r2SCAN+rVV10 gives a single copper atom on the (211) face of molybdenum (remark: the slab's magnetism may be an artefact) a shortest interatomic distance to Mo at the equilibrium adsorption site (lowest in energy) of 2.47 angstrom, a zad − z_top(clean) at the lowest-energy site of 1.13 angstrom, a Bader charge at the most stable site of -0.36 e and a size of the adatom's Hirshfeld spin moment at its lowest-energy binding site of 0.01 μB.